Calculated properties

Cu3RhN (Pm-3m) | DFT (LDA) | total magnetic moment per atom 0.00 μ_B/atom
TaS2, sheet | DFT-PBE | E_vac − EF 5.89 eV
PdBrCl (R3m), 1 + 1 superlattice | vdW-DF-cx (remark: doubtful) | density of states N(E) averaged over approximately EF ± 0.4 eV 1.361 states/eV per atom
Sb2SeTe2, ultrathin sheet, two layers, turned 180°, Te over Se | PBE+D3 (remark: doubtful) | conduction band minimum below the vacuum level 4.96 eV
tungsten(IV) sulfide (WS2), ultrathin sheet, two layers, parallel, S over S | r2SCAN+rVV10 | conduction band minimum below the vacuum level 3.95 eV
AgAuCuIn (Pmm2), 2 + 2 superlattice | WC | density of states N(E) averaged over approximately EF ± 0.4 eV 0.286 states/eV per atom
Zr4CN3 (C2/m) | MS2 | density of states N(E) averaged over approximately EF ± 0.4 eV 0.287 states/eV per atom
NbVO4 (Cmmm), 1 + 1 superlattice | DFT-PBE | density of states N(E) averaged over approximately EF ± 0.4 eV 0.527 states/eV per atom | spin polarization around the Fermi energy 79.08 % | maximum local spin moment 1.327 μB
Li2TaNbO6 (R3), 1 + 1 superlattice | DFT-PBEsol | mean atomic volume 10.5 Å³ per atom
Ta4Si3Ge (Pmmm) | DFT-PBEsol | density of states N(E) averaged over approximately EF ± 0.4 eV 0.432 states/eV per atom
YScAlInN4 (Cm), 1 + 1 superlattice | DFT-PBE | effective mass of electrons 0.43 mₑ
CdHgSTe (P3m1) | DFT (LDA) | E_form -0.27 eV/atom
MgCdZn2O4 (P3m1), 2 + 2 superlattice | DFT-PBEsol | mean atomic volume 12.9 Å³ per atom
CuGeO2 (P3m1) | DFT-PBE | maximum local spin moment 0.168 μB
TiGeSi (F222) | DFT-PBE | density of states N(E) averaged over approximately EF ± 0.4 eV 0.368 states/eV per atom
HfSeTe, ultrathin sheet | PBE+D3(BJ) | E_vac − EF 4.75 eV
TaSe2, sheet | PET-MAD-S 1.6 (machine-learned potential) (remark: doubtful: it includes the strain energy of another functional's geometry) | E_form -0.90 eV/atom
Zn3Cd3S2Se2Te2 (Pc), 2 + 2 superlattice | PET-OMat-S (machine-learned potential) | bulk modulus B0 47 GPa
YCl, sheet | vdW-DF2 | E_vac − EF 5.00 eV
Cr2Se2Te, ultrathin sheet | rev-vdW-DF2 (remark: doubtful) | conduction band minimum below the vacuum level 5.23 eV
bcc elemental chromium | DFT-PBEsol | unit-cell parameter a 2.813 Å | D_calc 7.762 g/cm³ | avg. NN distance rNN 2.436 Å | average distance d_avg from Cr to the 8 nearest atoms 2.436 Å [observed: a = 2.885 Å (bcc, 293 K), density = 7.19 g/cm³ (wrought metal)]
BiInSeTe2, ultrathin sheet, two layers, turned 180°, Te over In | DFT (LDA) (remark: doubtful) | E_vac − E_VBM 5.60 eV
GeBi2Te4, ultrathin sheet, two layers, turned 180°, Te over a deeper Te | rev-vdW-DF2 | unit-cell parameter a 4.335 Å | avg. NN distance rNN 3.040 Å | thickness d from the bottommost to the topmost atom 25.14 Å | vertical separation of the two layer centers 14.07 Å
CuCo2Ge2 (Pmma) | DFT-PBE | E_form -0.17 eV/atom